Formula; Symmetry; System; Functional; Remark; Result
kesterite SnCu2BeSe4; -; lead incorporated on the tin sublattice, 1-in-4 replacement; revPBE0; -; computed energy of the lowest unoccupied state relative to the highest occupied state 1.200 eV
Ca2Al2O5; Ima2; Pd substituting for Ca, 12.5% Pd; r2SCAN; -; computed energy of the lowest unoccupied state relative to the highest occupied state 1.270 eV
Ti3GeO8; P2; phosphorus incorporated on the oxygen sublattice (site 4 of 4), 1-in-32 replacement; PBEsol; -; computed energy of the lowest unoccupied state relative to the highest occupied state 0.000 eV
Bi2SrO4; C2/m; arsenic incorporated on the oxygen sublattice (site 3 of 4), 1-in-16 replacement; DD-r²SCANH; -; "computed energy of the lowest unoccupied state relative to the highest occupied state 1.741 eV; total magnetic moment per cell 1 Bohr magnetons; maximum site-projected spin moment 0.375 Bohr magnetons"
HfY2MgO6; P21/c; nitrogen incorporated on the oxygen sublattice (site 3 of 3), 1-in-24 replacement; r²SCAN0; -; "computed energy of the lowest unoccupied state relative to the highest occupied state 3.924 eV; total magnetic moment per cell 1 Bohr magnetons; maximum site-projected spin moment 0.740 Bohr magnetons"
Ba4SbBr5; C2/m; selenium incorporated on the bromine sublattice (3-fold site), 1-in-15 replacement; RS-DDH; -; "computed energy of the lowest unoccupied state relative to the highest occupied state 1.552 eV; total magnetic moment per cell 1 Bohr magnetons; maximum site-projected spin moment 0.229 Bohr magnetons"
SnPt2S2Se4; P3m1; -; HSE06+D3(BJ); -; computed energy of the lowest unoccupied state relative to the highest occupied state 0.193 eV
TlSe-type In0.5Ga0.5Te; -; selenium incorporated on the gallium sublattice, 1-in-8 replacement; LAK; -; computed energy of the lowest unoccupied state relative to the highest occupied state 0.000 eV
Cd3K3OCl8; P1; middle dopant–dopant configuration; HSE06; -; "computed energy of the lowest unoccupied state relative to the highest occupied state 2.705 eV; total magnetic moment per cell 2 Bohr magnetons; maximum site-projected spin moment 0.884 Bohr magnetons"
SnCdO3; P21/m; bismuth incorporated on the tin sublattice, 1-in-6 replacement; HSE06; -; "computed energy of the lowest unoccupied state relative to the highest occupied state 0.249 eV; total magnetic moment per cell 1 Bohr magnetons; maximum site-projected spin moment 0.170 Bohr magnetons"
ordered Si0.5Ge0.5; P-4m2; tin incorporated on the germanium sublattice (next to 2 Ge and 2 Si), 1-in-32 replacement; GFN1-xTB (tight binding); -; computed energy of the lowest unoccupied state relative to the highest occupied state 0.125 eV
ordered Hf0.8Zr0.2SSe; Cm; bismuth incorporated on the selenium sublattice (site 5 of 5), 1-in-10 replacement; HSE06+D3(BJ); -; computed energy of the lowest unoccupied state relative to the highest occupied state 0.000 eV
CoSc7Br12; R-3; selenium incorporated on the bromine sublattice (site 1 of 2), doped with 8.33% selenium; HSE12; -; "computed energy of the lowest unoccupied state relative to the highest occupied state 0.945 eV; total magnetic moment per cell 1 Bohr magnetons; maximum site-projected spin moment 1.358 Bohr magnetons"
Ga7PAs4Sb2; Imm2; Si substituting for As (site 4 of 4), 1 in 8; LDA; -; computed energy of the lowest unoccupied state relative to the highest occupied state 0.000 eV
epsilon-FeSi; P213; lithium incorporated on the silicon sublattice, 1-in-16 replacement; HLE17; doubtful: the moment doesn't fit the electron count, so bands are partly filled on this k-mesh; computed energy of the lowest unoccupied state relative to the highest occupied state 0.000 eV
In3AlAs2Sb2; R3m; Mg substituting for In (next to 4 Sb), 16.7% Mg; r2SCAN; -; computed energy of the lowest unoccupied state relative to the highest occupied state 0.000 eV